Calculations on the Si_C defect near the SiO2/4H-SiC(11-20) interface after nitridation of the SiO2 (on the 4H-SiC side, 3.8 Å from interface 2, site with 4 Si nearest neighbors) with DFT-HSE06 (remark: one site in one model; shallow levels aren't counted) yield a favoured charge state with the Fermi energy at the 4H-SiC VBM of 1 e and a stable charge state at the CBM of 4H-SiC of 0.00 e.